When rock-salt hafnium mononitride ((001)-plane biaxial strain: +2.25%) is calculated with PBE+rVV10L, the softest optical mode frequency at q = 0 (negative if unstable) is 432.1 cm⁻¹.
When Al2TeSe in No. 186 is calculated with LDA, the softest optical mode frequency at q = 0 (negative if unstable) is 18.42 cm⁻¹.
We ran SevenNet-l3i5 (machine-learned potential) on CrHfBa2O6 in No. 123 and found that its softest optical mode frequency at q = 0 (negative if unstable) is -268.0 cm⁻¹.
We ran PBEsol on Sc2YN3 in No. 139 ((001)-plane biaxial strain: +2.4%) and found that its softest optical mode frequency at q = 0 (negative if unstable) is 68.98 cm⁻¹.